HSE06 predicts that a neutral Sr vacancy in triclinic B<sub>2</sub>CaPdPt<sub>6</sub>Sr<sub>2</sub> [#2] (supercell size: 36 atoms, reference: pure elements) (remark: doubtful: it includes the strain energy of another functional's geometry) has a defect formation energy of 2.16 eV.

r²SCAN predicts that CrVMoO7 [P-1] has a largest atomic spin magnetic moment of 2.441 Bohr magnetons.

HSEsol predicts that a slab model of the (010) surface of Ba<sub>3</sub>Cu<sub>2</sub>O<sub>5</sub> (thickness: approx. 8 Å, indexing: ordered cell, substitution: Sr for outermost Ba) has a total magnetic moment per atom of 0.10 Bohr magnetons per atom.

rev-vdW-DF2 predicts that tetragonal Ge<sub>2</sub>Hf<sub>2</sub>Ru [#127] has a near-Fermi-level density of states (DOS, window half-width ≈ 0.4 eV) of 0.391 states/eV per atom.

PBEsol predicts that the (10-11) facet of trigonal As<sub>2</sub>O<sub>6</sub>Ra [#162] (thickness t = 3.5 Å) has a VBM depth below vacuum of 6.64 eV.

PBEsol predicts that a Cd atom occupying a Ga lattice site (6-fold site) in orthorhombic Ga<sub>2</sub>GeO<sub>5</sub> [#58] (sublattice concentration 1/8) (remark: doubtful) has a net magnetic moment of the simulation cell (spin only) of 0.500 Bohr magnetons and a largest atomic spin magnetic moment of 0.113 Bohr magnetons.

PBEsol gives the (101) surface of Hf4IrAs [P4/mcc] (4.2 Å film) a surface energy σ of 1.88 J/m^2.

AM05 predicts that a H atom occupying an O lattice site (site 3 of 6) in δ′-O<sub>3</sub>SiSr [#14] (sublattice concentration 1/24) has a calculated largest energy gap near the Fermi level of 2.683 eV and a calculated occupied-unoccupied gap of 1.122 eV.

LDA gives hexagonal AuCu<sub>2</sub>Mg<sub>3</sub>Y<sub>3</sub> [#189] a near-Fermi-level density of states (DOS, window half-width ≈ 0.2 eV) of 0.900 states/eV per atom.

OFR2 predicts that a neutral Zr vacancy in cubic Fe<sub>2</sub>SiZr [#225] (32-atom simulation cell) has a net magnetic moment of the simulation cell (spin only) of 20 Bohr magnetons and a largest atomic spin magnetic moment of 2.149 Bohr magnetons.

HSE06 predicts that a slab model of the (0001) surface of Co<sub>9</sub>Ta<sub>2</sub>W (~12 Å thick ({111} of the parent cubic lattice), outermost Co replaced by Ir) has a WF of 5.27 eV.

PET-OMat-S (machine-learned potential) predicts that tetragonal CoLaNiP<sub>2</sub> [#119] (remark: without LO-TO splitting) has a highest phonon wavenumber at q = 0 (without LO–TO splitting) of 331 cm-1.